Computed values

We ran dielectric-dependent range-separated hybrid r2SCAN on Re interstitial within a freestanding 2H-WSe<sub>2</sub> monolayer (remark: its charges may be different centres; a charge is only barely stable) and found that its preferred charge state when the Fermi level lies at the middle of the band gap is 0.00 e, its most positive stable charge state is 2 e and its lowest stable charge state is -1 e.
We ran HSE06 on the Nb_Mo+O_Te complex, two substituents on neighbouring sites, in isolated free-standing monolayer 2H-MoTe<sub>2</sub> and found that its preferred charge state when the Fermi level lies at the middle of the band gap is -1 e, its most positive stable charge state is 0.00 e and its lowest stable charge state is -1 e.